Calculations on Al3NiZnIrZr3 (P-6, no. 174) with HSE06 yield a theoretical energy gap of 0.00 eV.
Calculations on WAlInO6 (P-31c, no. 163) (under biaxial strain of +1% in the (0001) plane) with LC-ωPBE (remark: doubtful: the run may have ended in a false, metastable or unconverged electronic or spin state) yield a theoretical energy gap of 9.86 eV.
With r²SCAN, we obtain for Tl2KRbBr4 (P2/m, no. 10) a theoretical energy gap of 3.67 eV.
With r2SCAN+rVV10, we obtain for CdSn2I3Br3 (Cm) a theoretical energy gap of 2.00 eV.
In the lab, CdSe0.4Te0.6 (alloy) shows a band gap of 1.32 eV (minimum of gap versus composition). Calculations on Cd5Se2Te3 (R3m) with HSE06 yield a theoretical energy gap of 1.04 eV.
Calculations on ordered Sn0.25Ge0.75O (Pm, no. 6) with HSE06 yield a theoretical energy gap of 1.35 eV.
With HSE06, we obtain for MgHgS2 (R-3m) (+1% biaxial strain in the (0001) plane) a theoretical energy gap of 2.64 eV.
With LDA, we obtain for ordered Sn0.125Si0.875 (Pmm2, no. 25) (at the lattice parameters of GeSi7) (remark: doubtful: the gap is so narrow that the bands may be crossed or inverted) a theoretical energy gap of 0.05 eV.
With HSE06, we obtain for AlRbBr6 (P1, no. 1) a theoretical energy gap of 3.62 eV.
With HSE06, we obtain for MoHfS3Te (P3m1, no. 156) (ε_biax = +1.6% in the (0001) plane, all other strains zero) a theoretical energy gap of 0.00 eV.
Calculations on Cd7S2Se2Te3 (R3m, no. 160) with r2SCAN+SOC yield a theoretical energy gap of 0.17 eV.
With GLLB-SC, we obtain for ordered Si0.5Ge0.5S2 (I4_1/a, no. 88) a theoretical energy gap of 2.22 eV.